DFT results

[r²SCAN+rVV10] 1T-vanadium(IV) selenide, on the lattice of PtSe2 (remark: doubtful: it relaxed to a cell whose proportions differ from the given one's by over 8%): density of states within about 0.2 eV of the Fermi level = 0.837 states/eV per atom, mean Fermi velocity = 2.523 10⁵ m/s, spin polarisation near the Fermi level = 80.13 %, largest spin moment on one atom = 1.523 μB
[GGA-PBEsol] AgAuSn (I4/mmm, #139), -1.5% uniaxial strain along [110]: density of states within about 0.2 eV of the Fermi level = 0.347 states/eV per atom, uniaxial stress, positive in tension = -1.146 GPa
[GGA-PBE] V6SiAs (Pm-3), -1.5% uniaxial strain along [001]: density of states within about 0.2 eV of the Fermi level = 1.043 states/eV per atom, energy relative to the unstrained cell = 2.300 meV/atom, uniaxial stress, positive in tension = -3.986 GPa
[SCAN] La₂AuGe₃Si₃ (Amm2, #38): density of states within about 0.2 eV of the Fermi level = 0.246 states/eV per atom